Computed values

Formula & Space group & Method & K 3p PDOS per atom integrated over occupied states & Centroid of the occupied K 3p PDOS (E$_{VBM}$ = 0) [eV] & Cr 3d PDOS per atom integrated over occupied states & Centroid of the occupied Cr 3d PDOS (E$_{VBM}$ = 0) [eV] & O 2p PDOS per atom integrated over occupied states & Centroid of the occupied O 2p PDOS (E$_{VBM}$ = 0) [eV] \\
\hline
KNaCrO$_4$ & P3m1 & r2SCAN meta-GGA & 6.0 & -10.91 & 3.9 & -3.37 & 4.8 & -1.74 \\